According to SG4, MgPt2In (space group P4/mmm) has a density of electronic states g(E) within roughly 0.4 eV on either side of the Fermi level of 0.279 states/eV per atom. At the optB88-vdW level, the point defect B_{i}× in CaPd2P2 (space group P2/m) (30-atom host supercell) shows a density of electronic states g(E) within roughly 0.4 eV on either side of the Fermi level of 0.330 states/eV per atom. According to r2SCAN+SOC, Bi substituting for Ge (next to 5 Ge, 2 Nb and 3 Ta) in TaNb2Ge6 (space group C222) (16.7% Bi) has a density of electronic states g(E) within roughly 0.4 eV on either side of the Fermi level of 0.359 states/eV per atom. At the r2SCAN+SOC level, the point defect Zr_{Ti} (site 3 of 4) in Ti4Nb3VN8 (space group Cm) (sublattice concentration 1/12) shows a density of electronic states g(E) within roughly 0.4 eV on either side of the Fermi level of 0.423 states/eV per atom. At the GGA-PBEsol level, the point defect Vac_{Rh}× (5-fold site) in Rh4NiSi2 (space group R-3m) (28-atom host supercell) shows a density of electronic states g(E) within roughly 0.4 eV on either side of the Fermi level of 0.804 states/eV per atom. According to SCAN+rVV10, the point defect Ni_{i}× in PdNiIn2Bi (space group P3m1) (30-atom host supercell) has a density of electronic states g(E) within roughly 0.4 eV on either side of the Fermi level of 0.472 states/eV per atom. At the r²SCAN level, Ta2NbIn2Se6 (space group C2) shows a density of electronic states g(E) within roughly 0.4 eV on either side of the Fermi level of 0.311 states/eV per atom. At the sX-LDA level, the point defect Nb_{i}× in NbAgIn2 (space group P4/mmm) (32-atom host supercell) shows a density of electronic states g(E) within roughly 0.4 eV on either side of the Fermi level of 0.338 states/eV per atom.